Computed values

According to rev-vdW-DF2, Sn_W with an adjacent S vacancy in freestanding single-layer 2H-WS₂ (remark: not checked against measurements) has a pair binding energy (neutral defects, positive means attraction) of 1.32 eV. At the rev-vdW-DF2 on r²SCAN+rVV10 geometries level, one H2 molecule in amorphous-phase Ga₂O₃ (single-cell bottleneck in a ring containing 5 gallium and 5 oxygen atoms, center-to-nearest-atom distance 1.83 Å in the pristine glass, closest approach 1.72 Å between H and O) (remark: not checked against measurements; a learned potential made the glass; bonds of the glass change; for the intact gas, which may also react with the glass) shows an activation energy of permeability (peak of the lowest-barrier path across the glass, gas-phase reference) of 1.70 eV and a diffusion energy barrier ΔE_diff (top of the easiest pathway through the glass, with the lowest-energy site as zero) of 1.43 eV. At the DD-RSH-CAM level, a Cd-on-Si substitution (Cd(Si)) in GeSi₃ [P-4m2] (ordered alloy, 2g site coordinated by 2 Si and 2 Ge, mean distance 2.38 Å) (remark: may be too deep; this method missed its lab check) shows a (-1/0) thermodynamic transition level above the valence band edge of 0.42 eV and a (-1/0) thermodynamic transition level below the conduction band edge of 0.47 eV. According to r²SCAN+rVV10, wurtzite-structure AlN with 8.33% of its cation sites occupied by Sc ((0001) film, in-plane biaxial strain -2%, a single quasi-random Al₄₄Sc₄N₄₈ configuration) has an average QTAIM atomic charge of Al of 2.50 e, an average QTAIM atomic charge of Sc of 1.87 e and an average QTAIM atomic charge of N of -2.45 e. At the r²SCAN+rVV10 level, the reaction In(CH3)3(g) + H* → In(CH3)2* + CH4(g) (exchange with a surface group; the molecule's C atom bonds to the surface group's H atom, and the rest of the molecule stays on the surface) at a surface P atom on H-covered 2×2 InP(001) surface (1.39 nm² periodic cell with one H atom on every dimer) shows a change in activation energy on including ZPE, with the adsorbed state as the initial state of -0.05 eV, a ZPE(TS) − ZPE(separated reactants) of -0.03 eV, a zero-point energy correction to the adsorption energy before reaction of 0.02 eV and a zero-point energy correction to the reaction energy from the separated reactants to the separated products of 0.08 eV. At the r²SCAN+rVV10//rev-vdW-DF2 level, cyclo[C(C(C)(CH2))CHCC(C)CHCH] adsorbed on Ru(10-11) (remark: the same calculation in rev-vdW-DF2 missed its lab check) shows a formation energy (reference species: CH₄(g), H₂(g)) of 10.36 eV. According to DFT-HSE06, ScCu₂ [I4/mmm] (remark: not checked against measurements) has a ρ₀λ product along a (constant mean free path approximation) of 13.6 ×10⁻¹⁶ Ω m², a ρ₀λ product along c (constant mean free path approximation) of 15.5 ×10⁻¹⁶ Ω m² and a ρλ averaged over directions at constant λ of 14.1 ×10⁻¹⁶ Ω m². At the r²SCAN+rVV10//rev-vdW-DF2 level, Hf(NH)I₃* → Hf(HI)NI₂* on Hf/N-terminated HfN(100) (remark: the same calculation in rev-vdW-DF2 missed its lab check; the program warned about an electronic state) shows an activation energy from the adsorbed reactant of 3.52 eV.